## Ti6AlC4 (space group Cmcm)
r2SCAN meta-GGA results
crystallographic density Dx: 4.53 g/cc
E_hull (compound itself excluded from the hull): 54 meV/atom
cohesion energy: 6.49 eV atom⁻¹
total DOS at the Fermi energy: 0.41 per eV per atom